DFT results

- ruthenium monosilicide (space group Pm-3m), vacancy-assisted vanadium migration, on Si's site, paired with a vacancy of Si: RPBE on r2SCAN geometries (remark: not checked against measurements; activation energies built on it missed their lab check) E_saddle,max (solute hops) − E_min (solute–vacancy pair) 3.56 eV
- titanium nitride (space group Fm-3m), vacancy-assisted nickel migration, on Ti's site, paired with a vacancy of Ti: optB86b-vdW on r2SCAN geometries (remark: not checked against measurements; activation energies built on it missed their lab check) E_saddle,max (solute hops) − E_min (solute–vacancy pair) 0.12 eV